DFT results

[r²SCAN] Ca7Zn24SnO32 in P1, (1-11) surface: surface energy = 0.73 J/m2
[r²SCAN] monoclinic Gd5Te7 in C2/m: bulk modulus = 34 GPa